DFT results

formula & symmetry & method & bandgap calculated with spin–orbit coupling (SOC) [eV] \\
\hline
Sc$_{6}$BiP$_{4}$ & Cmcm & DFT-r2SCAN & 0.00 \\
Pd$_{2}$PtGa$_{2}$ & Cmc2$_{1}$ & DFT-r2SCAN & 0.00 \\
SnTeSe & Pmn21 & r2SCAN+rVV10 & 0.00 \\
Zr$_{2}$Au$_{4}$Al$_{3}$ & Cmce & DFT-r2SCAN & 0.00 \\
ScHfPt4Si2 & Amm2 & DFT-r2SCAN & 0.00 \\
Ag2CoV2Te6 & C2/m & r2SCAN+rVV10 & 0.00 \\
PtAgSb & F$\bar{4}$3m & DFT-HSE06 & 0.00 \\
BaPdSn & P2$_{1}$3 & DFT-HSE06 & 0.00 \\
Sc2BiP & P63/mmc & DFT-HSE06 & 0.00 \\
Ti$_{4}$AuC$_{2}$ & Cmcm & DFT-r2SCAN & 0.00 \\
VMnIrZn & F$\bar{4}$3m & DFT-r2SCAN & 0.00 \\
Sc$_{5}$SnSe$_{4}$ & I4/m & DFT-r2SCAN & 0.00 \\